First-principles data

- RhPdCuIn (space group F$\bar{4}$3m), neutral Rh$_\text{Cu}$, 32-atom simulation cell, with respect to the elemental phases: r²SCAN (remark: doubtful) defect formation energy 1.1 eV